Computed values

## reduced-density amorphous InGaZnO4 (ρ = 4.75 g cm⁻³), Zn atom (bonded to 4 O at 1.89 to 2.32 Å), defect-free, quenched sample 3
r2SCAN meta-GGA results
remark: such values missed their lab check; a learned potential made the glass
zinc-67 quadrupolar coupling C_Q: 37.6 MHz
electric field gradient asymmetry parameter: 0.72